{"compound": "BiScSe3", "space_group": "P21/m", "system": "(10-1) surface", "method": "r2SCAN+rVV10", "valence band maximum below the vacuum level [eV]": 5.74}
{"compound": "Sr6CaSnB6O18(11-20) surface", "space_group": "R-3", "method": "DFT (r2SCAN)", "valence band maximum below the vacuum level [eV]": 4.01}
{"compound": "Zr3Ba4O10(001) surface", "space_group": "I4/mmm", "method": "r2SCAN+rVV10", "valence band maximum below the vacuum level [eV]": 4.15}
{"compound": "TaMgLaCaO6(001) surface", "space_group": "P21", "method": "DFT (r2SCAN)", "valence band maximum below the vacuum level [eV]": 4.49}
{"compound": "Li2SiSe3", "space_group": "Cmc21", "system": "(100) surface", "method": "DFT (r2SCAN)", "valence band maximum below the vacuum level [eV]": 5.90}
{"compound": "NdSb3Te6(10-1) surface", "space_group": "P21/m", "method": "r2SCAN+rVV10", "remark": "4f levels left out", "valence band maximum below the vacuum level [eV]": 4.56}
{"compound": "Ag2SrGeTe4(010) surface", "space_group": "I222", "method": "DFT (r2SCAN)", "valence band maximum below the vacuum level [eV]": 5.15}
{"compound": "ScSbS3(001) surface", "space_group": "Pnma", "method": "r2SCAN+rVV10", "valence band maximum below the vacuum level [eV]": 6.06}
{"compound": "HgAuSeF", "space_group": "P21/m", "system": "(101) surface", "method": "DFT (r2SCAN)", "valence band maximum below the vacuum level [eV]": 6.29}
{"compound": "Mg4Se3S(11-20) surface", "space_group": "R3m", "method": "r2SCAN+rVV10", "valence band maximum below the vacuum level [eV]": 6.39}
{"compound": "NiAs-type aluminum phosphide(11-24) surface", "method": "DFT (r2SCAN)", "valence band maximum below the vacuum level [eV]": 5.02}
{"compound": "ZnMg3Te4(102) surface", "space_group": "I-42m", "method": "DFT (r2SCAN)", "valence band maximum below the vacuum level [eV]": 5.91}
{"compound": "AuK3Te(041) surface", "space_group": "Cmcm", "method": "DFT (r2SCAN)", "valence band maximum below the vacuum level [eV]": 3.59}
{"compound": "wurtz-stannite MgCu2SiS4(010) surface", "method": "r2SCAN+rVV10", "valence band maximum below the vacuum level [eV]": 5.31}
{"compound": "WSeCl3(001) surface", "space_group": "C2/m", "method": "DFT (r2SCAN)", "valence band maximum below the vacuum level [eV]": 7.00}
{"compound": "aluminum iodate (Al(IO3)3)", "space_group": "P63", "system": "(10-10) surface", "method": "DFT (r2SCAN)", "valence band maximum below the vacuum level [eV]": 7.89}